DFT results

We ran r2SCAN meta-GGA on MnV2Se2S2 [C2/m] and found that its 44 component of the elastic stiffness tensor in Voigt notation is 52.4 GPa, its 55 component of the elastic stiffness tensor in Voigt notation is 45.4 GPa, its 66 component of the elastic stiffness tensor in Voigt notation is 23.7 GPa, its 15 component of the elastic stiffness tensor in Voigt notation is -10.9 GPa, its 25 component of the elastic stiffness tensor in Voigt notation is 1.7 GPa and its 35 component of the elastic stiffness tensor in Voigt notation is -5.8 GPa.

When Al6CoGe2 [P-62m, no. 189] is calculated with r2SCAN meta-GGA, the average interband ε₂ between 800 and 2500 nm is 31.

When Tl2POF5 [I4mm, no. 107] is calculated with r²SCAN+rVV10, the formation energy from the elements is -2.34 eV per atom.

We ran r2SCAN meta-GGA on PtNi3La2P4 [P-4m2, no. 115] and found that its abs. cross section per particle volume (small sphere in water, 400–700 nm) is 16 μm²/μm³ and its abs. cross section per particle volume (small sphere in water, 700–1350 nm) is 6.7 μm²/μm³.

We ran r²SCAN+rVV10 on Hf3MnSe8 [R-3m, no. 166] and found that its mean atoms-in-molecules (AIM) charge on Mn is 1.18 e, its mean atoms-in-molecules (AIM) charge on Hf is 2.08 e and its mean atoms-in-molecules (AIM) charge on Se is -0.93 e.

We ran r2SCAN meta-GGA on WTa [P4/nmm, no. 129] and found that its mean Ta Bader volume is 16.0 Å^3 and its mean W Bader volume is 17.7 Å^3.

We ran r2SCAN meta-GGA on Al2HgO4 [I-4, no. 82] and found that its calculated min. direct gap (incl. SOC) is 2.49 eV.

When KCsGeSe3 [C2/m, no. 12] is calculated with r²SCAN+rVV10, the energy above hull (E_hull) is 1 meV/atom, the energy of cohesion is 3.35 eV per atom and the crystallographic density Dx is 3.94 g/cm^3.